Computed values

Within PBEsol ΔSCF on r2SCAN+rVV10 geometries, an Al atom (in a molecule with no bond to the surface; bonded to 3 C) of intact adsorbed Al2Me6 on hydroxylated α-Al2O3(0001) surface with 15.3 bridging OH groups per nm² (0.73 nm⁻² coverage) (remark: its lab check passed, but had no case like this; partly dissociated, with a bond stretched by over 18%; its calibration, in a metal, may not carry over) is found to have an Al 2p3/2 core ionization energy (relative to the vacuum level of the surface with no adsorbate, calibrated using one experimental peak) of 76.78 eV. Within PBEsol ΔSCF on r2SCAN+rVV10 geometries, a surface Al atom (bonded to F and 3 N; 1.7 Å below the adsorbate-free surface's top heavy atom) beside intact adsorbed GaMe3 on AlN(0001) with 3/4 ML of F (1 ML = one per top-layer Al atom) (1.00 nm⁻² coverage) (remark: its lab check passed, but had no case like this; the slab has an unscreened polarization field; the slab's own field lowers the top's lines by roughly 0.55 eV against the substrate's; its calibration, in a metal, may not carry over; at best metastable, as a reacted form is lower; a bond of the surface opens) is found to have an Al 2p3/2 core ionization energy (relative to the vacuum level of the surface with no adsorbate, calibrated using one experimental peak) of 79.44 eV. A surface Al atom (bonded to 9 Al, and to O of the adsorbate; level with the adsorbate-free surface's top heavy atom; one of 4 alike) beside the adsorbed product of the step O2 → O* + O* (O2 dissociates at its O-O bond) on pristine Al(111) (0.91 nm⁻² coverage) was studied in r2SCAN ΔSCF on r2SCAN+rVV10 geometries (remark: its lab check passed, but had no case like this; the product may have lower forms), where its BE(Al 2p3/2) relative to the Fermi edge with single-line experimental calibration equals 73.06 eV, its ΔBE(Al 2p3/2) vs. the substrate peak equals 0.41 eV, its initial-state contribution to the Al 2p3/2 core-level shift relative to the substrate peak equals 0.31 eV and its Al 2p3/2 XPS shift due to final-state effects, measured from the substrate's own peak equals 0.10 eV.